DFT results

Calculations on a vacuum-separated HfO$_{2}$ (110) slab containing 8 cation planes and constructed from the non-centrosymmetric orthorhombic structure (space group Pca2_1) (P ∥ c, 3 × (O → NH) per face, 36 Å² cell) with r2SCAN+rVV10 (remark: not checked against measurements) yield a diagonal component of the surface stress tensor along the 5.04 Å cell edge (tension positive) of -3.38 N/m, a surface stress perpendicular to the 5.04 Å cell edge (tensile positive) of 2.57 N/m and a shear surface stress along the 5.04 Å cell edge (absolute value) of 0.01 N/m.

Calculations on a vacuum-separated Hf$_{0.5}$Zr$_{0.5}$O$_{2}$ (001) slab containing 4 cation planes and constructed from the non-centrosymmetric orthorhombic structure (space group Pca2_1) (polar axis [001], Hf planes alternating with Zr planes, adsorbed F⁻ (positive face) and F on O sites (negative face), each at a coverage of 1 per 26 Å²) with r2SCAN+rVV10 (remark: not checked against measurements) yield a diagonal component of the surface stress tensor along the 5.04 Å cell edge (tension positive) of 1.54 N/m, a surface stress perpendicular to the 5.04 Å cell edge (tensile positive) of -0.61 N/m and a shear surface stress along the 5.04 Å cell edge (absolute value) of 2.12 N/m.